{"formula": "amorphous Ga₂O₃", "case": "O atom (bonded to 3 Ga; 2.83 Å from the defect) at an O vacancy holding one H (charge -1; as H on metal; the missing O was bonded to 3 Ga; nearest metals Ga at 1.4 Å, Ga at 1.7 Å, Ga at 2.1 Å, Ga at 3.1 Å and Ga at 3.5 Å)", "xc": "HSE06 on r2SCAN geometries", "remark": "such values missed their lab check; a learned potential made the glass; metals trap two of the electrons", "¹⁷O quadrupole coupling constant (C_Q) [MHz]": 5.20}
{"formula": "amorphous In-Ga-Zn-O (In:Ga:Zn = 1:3:2)", "case": "O atom (bonded to 2 Ga and 1 Zn; 2.97 Å from the defect) at interstitial H (charge -1; as a hydroxyl; nearest metals Ga at 2.4 Å, Ga at 2.7 Å, Ga at 2.7 Å, Zn at 2.7 Å and Zn at 2.7 Å)", "xc": "DFT-r2SCAN", "remark": "such values missed their lab check; a learned potential made the glass; metals trap two of the electrons, and in HSE06 such forms are almost never as stable as charge +1; includes a lasting rearrangement of the glass", "¹⁷O quadrupole coupling constant (C_Q) [MHz]": 5.40, "EFG tensor asymmetry": 0.48}
{"formula": "amorphous In-Zn oxide (In:Zn = 1:3)", "case": "O atom (bonded to 4 Zn; 3.44 Å from the defect) at an O vacancy (charge +2; the missing O was bonded to 1 In and 3 Zn; nearest metals Zn at 2.4 Å, In at 2.4 Å, Zn at 2.5 Å, Zn at 2.7 Å and Zn at 2.9 Å)", "xc": "LAK on r2SCAN geometries", "remark": "such values missed their lab check; a learned potential made the glass", "¹⁷O quadrupole coupling constant (C_Q) [MHz]": -2.05}
{"formula": "amorphous In-Ga oxide (In:Ga = 1:1)", "case": "O atom (bonded to 2 In and 1 Ga; 3.92 Å from the defect) at interstitial H (charge +1; as a hydroxyl; nearest metals In at 2.5 Å, Ga at 2.7 Å, In at 2.7 Å, In at 2.8 Å and Ga at 2.9 Å)", "xc": "LAK on r2SCAN geometries", "remark": "such values missed their lab check; a learned potential made the glass", "¹⁷O quadrupole coupling constant (C_Q) [MHz]": 4.69}